Computed values

Within DFT-r2SCAN, ZnNa2H4 (I-4) is found to have a bulk modulus of 15 GPa.